First-principles data

Within rev-vdW-DF2//r2SCAN+rVV10, the reaction MoO2Br* + H2 → MoHO2* + HBr on amorphous HfO2 surface of 6.7 OH/nm² carrying the O-MoO2Br* product of the MoO2Br2 step O-H* + MoO2Br2 → O-MoO2Br* + HBr (slab cell with a surface area of 1.19 nm²) (remark: not checked against measurements; one patch of a glass that a learned potential made) is found to have an activation energy from the adsorbed state of 1.12 eV, an apparent barrier (transition state vs. separated reactants) of 1.01 eV, an adsorbed-product state energy with respect to the isolated reactants of 0.96 eV, a net reaction energy with reactants and products at infinite separation of 1.36 eV and a by-product desorption energy of 0.40 eV.